crystal & case & theory & remark & result \\
\hline
clean Ru(0001) surface & reaction CoCp2 → C10H9Co* + H* (by C-H scission; CoCp2 = bis(cyclopentadienyl)cobalt) at a full inhibitor layer of bis(dimethylamino)dimethylsilane (bound by SiMe2(NMe2)2 → SiC6H17N2* + ½ H2; 1.9 per nm²), less one molecule per cell,, 1.57 nm² cell, gas at 10 Pa & transition-state theory on rev-vdW-DF2//r2SCAN+rVV10 & not checked against measurements; assumes that the H is carried off; with estimated vibrations & log10 of net reaction events per site per second at 150 °C, disregarding competing reactions 4.3; log10 of net reaction events per site per second at 250 °C, disregarding competing reactions 4.2; log10 of net reaction events per site per second at 350 °C, disregarding competing reactions 4.2 \\
W(110) + (2×1)-O(3-fold hollow) at θ = 1/2 & reaction [C4H9S]* + HfCl4 → Cl* + [C4H9S]HfCl3* at a full inhibitor layer of butanethiol (bound by BuSH → C4H9S* + ½ H2; 5.3 per nm²), less one molecule per cell,, 1.70 nm² cell, gas at 10 Pa & transition-state theory on optB88-vdW//r2SCAN+rVV10 & not checked against measurements; from a constrained structure, not a true saddle; the product can fall back, so it assumes a further step that takes 1 s; the reference layer relaxed to a lower form; the top may be a constrained point on the way into the layer; with estimated vibrations & log10 of net reaction events per site per second at 150 °C, disregarding competing reactions -8.8; log10 of net reaction events per site per second at 250 °C, disregarding competing reactions -7.3; log10 of net reaction events per site per second at 350 °C, disregarding competing reactions -7.8 \\
OH-terminated monoclinic HfO$_2$($\bar{1}$11) (2.3 terminal and 2.3 bridging OH nm⁻²) & MoO2Cl2 adsorbed on a full inhibitor layer of aniline (bound by aniline + OH* → C6H6N* + H2O; 4.6 per nm²), 1.31 nm² cell & rev-vdW-DF2//r2SCAN+rVV10 & not checked against measurements & molecular E$_{ads}$, negative for exothermic adsorption -0.27 eV \\
bare TiN(100) & reaction C2H5* → C2H4 + H* at a full inhibitor layer of iodoethane (bound by EtI → C2H5* + I*; 1.7 per nm²), 1.78 nm² cell & optB88-vdW//r2SCAN+rVV10 & r2SCAN+rVV10 missed its lab check on layers' densities and losses & barrier height 1.20 eV; reaction energy ΔE, products in the adsorbed state 0.84 eV; ΔE$_{rxn}$ to the separated products 1.63 eV; reaction energy for desorption of the gaseous product 0.79 eV \\
a-SiO$_2$ with an OH site density of 4.1 sites/nm² & reaction O-[C10H23Si]* + HfCl4 → O-HfCl3* + [C10H23Si]Cl at a full inhibitor layer of (dimethylamino)dimethyl(octyl)silane (bound by SiMe2(nOct)(NMe2) + H* → SiC10H23* + C2H7N; 2.8 per nm²), less one molecule per cell,, 1.45 nm² cell, gas at 10 Pa & transition-state theory on HSE06-D3(BJ)//r2SCAN+rVV10 & not checked against measurements; an unconfirmed saddle; one patch of a glass that a learned potential made; the reference layer relaxed to a lower form; the separated products may be too high; the slab has a lower form; with estimated vibrations & log10 of net reaction events per site per second at 150 °C, disregarding competing reactions -14.9; log10 of net reaction events per site per second at 250 °C, disregarding competing reactions -12.0; log10 of net reaction events per site per second at 350 °C, disregarding competing reactions -10.2 \\
bare Cu(111) & reaction [C2H3O2]* + CoCp(CO)2 → [C2H3O2]Co(C5H5)(CO)* + CO (CoCp(CO)2 = dicarbonyl(cyclopentadienyl)cobalt) at a full inhibitor layer of acetic acid (bound by AcOH → C2H3O2* + ½ H2; 6.7 per nm²), 1.48 nm² cell & r2SCAN+rVV10 & its electronic state is in doubt & Bader charge of the reacting O atom at the transition state -1.23 e; Bader charge of the reacting Co atom at the transition state 0.95 e; Bader charge of the reacting C atom at the transition state 1.05 e \\
F/NH-terminated amorphous Si$_3$N$_4$ (4.3 F nm⁻², 4.3 NH nm⁻²) & reaction N-H* + Ru(EtCp)2 → N-Ru(EtCp)* + EtCpH (Ru(EtCp)2 = bis(ethylcyclopentadienyl)ruthenium), 1.16 nm² cell, gas at 10 Pa & transition-state theory on r2SCAN+rVV10 & this method missed its lab check on sticking probabilities; crowded by its periodic images; its edge-sharing tetrahedra may be unusually reactive; one patch of a glass that a learned potential made; the product can fall back, so it assumes a further step that takes 1 s; the slab has a lower form & log10 of net reaction events per site per second at 150 °C, disregarding competing reactions -22.8; log10 of net reaction events per site per second at 250 °C, disregarding competing reactions -17.8; log10 of net reaction events per site per second at 350 °C, disregarding competing reactions -14.3; log10 of net reaction events per site per second at 450 °C, disregarding competing reactions -12.0 \\
a-Al$_2$O$_3$ with an OH site density of 7.2 sites/nm² & reaction Ru(acac)3 → Ru(acac)2* + acac* (Ru(acac)3 = tris(acetylacetonato)ruthenium), 2.22 nm² cell, gas at 10 Pa & transition-state theory on r2SCAN+rVV10 & this method missed its lab check on sticking probabilities; a lower, reacted state exists; one patch of a glass that a learned potential made; the slab has a lower form; with estimated vibrations & log₁₀ of the Arrhenius prefactor for the surface reaction starting from the adsorbed state, in s⁻¹, at 250 °C 12.8; log10 k$_{fwd}$ (k$_{fwd}$ in s⁻¹, adsorbed reactant) at 250 °C -5.3 \\